DFT results

We ran DD-PBE0 on HSE06 geometries on a nearest-neighbor Zr_Hf–La_Hf pair in ferroelectric orthorhombic HfO2 (charge 0, spin 1/2, about C1 symmetry, nucleus: Hf with 7 O at 2.03 to 2.26 Å, 4.01 Å from the atom with the most spin) (remark: a lower, rearranged state exists; the electron may be partly the host's own; the isotropic part lacks core polarization) and found that its isotropic ¹⁷⁷Hf hyperfine coupling a is 13.1 MHz and its axial ¹⁷⁷Hf hyperfine coupling b (A∥ = a + 2b) is 5.09 MHz.